isolated slab with 8 metal-atom layers built from bulk ferroelectric Pca21 Hf<sub>0.5</sub>Zr<sub>0.5</sub>O<sub>2</sub> in the (011) orientation, pristine surfaces, applied biaxial strain -1.5%, c-axis polarization, Hf and Zr occupying alternate cation planes
functional: one-shot HSE06 on r2SCAN+rVV10 orbitals and geometries
remark: not checked against measurements; it may have no barrier to the lower form; only metastable; the k-mesh can miss a band edge
electron affinity from the bulk CBM at the positive polar surface: 0.23 eV
E<sub>vac</sub> − E<sub>CBM</sub>(bulk) at the negative polar face: 2.26 eV

isolated slab with 8 metal-atom layers built from bulk ferroelectric Pca21 HfO<sub>2</sub> in the (110) orientation, peroxide-type oxygen adsorption on both sides, 1 O per side per 36 Å² cell, polar c-axis
functional: one-shot HSE06 on r2SCAN+rVV10 orbitals and geometries
remark: not checked against measurements; the k-mesh can miss a band edge
electron affinity from the bulk CBM, averaged over both surfaces: 1.92 eV